First-principles data

HfSiO4 (I41/amd), Si on Hf's site next to a vacancy of Hf, charge -1, spin 1/2, about C1 symmetry, nucleus: Si with 4 O at 1.62 to 1.63 Å, 3.49 Å from the atom with the most spin
functional: PBEsol on HSE06 geometries
spin density integrated over the atom's Voronoi cell: 0.000 electrons

zinc-blende gallium monophosphide (F-43m, No. 216), vacancy–H complex (V_P–H_i), charge -1, spin 1/2, about Cs symmetry, nucleus: Ga with 1 H at 2.29 Å and 3 P at 2.39 to 2.40 Å, with the most spin
functional: PBEsol on HSE06 geometries
spin density integrated over the atom's Voronoi cell: 0.297 electrons

wurtzite AlN (P63mc), Hf on Al's site next to Hf on Al's site, charge +1, spin 1/2, about Cs symmetry, nucleus: Hf with 4 N at 2.03 to 2.08 Å, part of the defect and with the most spin, mean of 2 alike
functional: PBEsol on HSE06 geometries
spin density integrated over the atom's Voronoi cell: 0.256 electrons

4H-carborundum (P63mc, No. 186), Sc–C complex (Sc_Si–C_i), 4H polytype, charge -2, spin 1/2, on the quasi-cubic site of Si, about Cs symmetry, nucleus: Sc with 5 C at 2.09 to 2.17 Å, part of the defect, 2.09 Å from the atom with the most spin
functional: hybrid DFT (HSE06)
spin density integrated over the atom's Voronoi cell: 0.134 electrons
N_p↑ − N_p↓ in the atom's PAW sphere: 0.020 electrons
d contribution to the site's PAW-sphere spin magnetisation: 0.121 electrons

ferroelectric orthorhombic hafnium dioxide, La–Si complex (La_Hf–Si_Hf), charge 0, spin 1/2, about C1 symmetry, nucleus: Hf with 7 O at 2.05 to 2.31 Å, 2.16 Å from the atom with the most spin
functional: r²SCAN on HSE06 geometries
remark: a lower, rearranged state exists; the electron may be partly the host's own
spin density integrated over the atom's Voronoi cell: 0.002 electrons

c-elemental silicon, Ga–Se complex (Ga_Si–Se_Si), charge 0, spin 1/2, about C3v symmetry, nucleus: Si with 4 Si at 2.36 Å, 4.49 Å from the atom with the most spin, mean of 3 alike
functional: hybrid DFT (HSE06)
remark: probably depends on the cell's size
spin density integrated over the atom's Voronoi cell: 0.001 electrons
s-orbital spin population in the atom's PAW sphere: 0.001 electrons

hafnium zirconate (Pc, No. 7), F–Ga complex (F_O–Ga_Hf), polar orthorhombic phase, Hf and Zr in alternate (001) planes, charge -1, spin 1/2, on the O site with 2 Hf and 1 Zr at a mean 2.11 Å, about C1 symmetry, nucleus: Hf with 7 O at 2.04 to 2.26 Å, 3.5 Å from the atom with the most spin
functional: r²SCAN on HSE06 geometries
remark: this charge is never the stable one
spin density integrated over the atom's Voronoi cell: 0.006 electrons

monoclinic zirconium oxide (P21/c, No. 14), Sc–Ta complex (Sc_Zr–Ta_Zr), charge -1, spin 1/2, about C1 symmetry, nucleus: Sc with 7 O at 2.07 to 2.36 Å, part of the defect, 3.27 Å from the atom with the most spin
functional: r²SCAN on HSE06 geometries
spin density integrated over the atom's Voronoi cell: 0.002 electrons

diamond-cubic germanium (Fd-3m, No. 227), vanadium at an interstitial site, at the measured lattice, charge +2, spin 3/2, about Td symmetry, nucleus: Ge with 4 Ge at 2.44 Å, 5.02 Å from the atom with the most spin, mean of 4 alike
functional: hybrid DFT (HSE06)
spin density integrated over the atom's Voronoi cell: 0.012 electrons
s-orbital spin population in the atom's PAW sphere: 0.003 electrons
N_p↑ − N_p↓ in the atom's PAW sphere: 0.005 electrons

zinc-blende indium monophosphide, Ga dopant on a P site (Ga_P), charge -1, spin 1/2, about C1 symmetry, nucleus: In with 3 P at 2.55 to 2.58 Å and 1 Ga at 2.68 Å, 2.68 Å from the atom with the most spin
functional: PBEsol on HSE06 geometries
spin density integrated over the atom's Voronoi cell: 0.169 electrons

cubic yttrium(III) oxide, Al–Ge complex (Al_Y–Ge_Y), charge 0, spin 1/2, on the Y site with 6 O at a mean 2.28 Å and the Y site with 6 O at a mean 2.28 Å, about C1 symmetry, nucleus: Y with 6 O at 2.25 to 2.37 Å, 3.79 Å from the atom with the most spin
functional: DD-PBE0 on HSE06 geometries
remark: this charge is never the stable one
spin density integrated over the atom's Voronoi cell: 0.006 electrons

zinc-blende SiGe, Ag dopant on a Si site (Ag_Si), an ordered alloy, charge -1, spin 1, about C3v symmetry, nucleus: Si with 4 Ge at 2.37 to 2.41 Å, 3.9 Å from the atom with the most spin, mean of 3 alike
functional: hybrid DFT (HSE06)
remark: the ground state is unsure
spin density integrated over the atom's Voronoi cell: 0.014 electrons
s-orbital spin population in the atom's PAW sphere: 0.001 electrons
N_p↑ − N_p↓ in the atom's PAW sphere: 0.006 electrons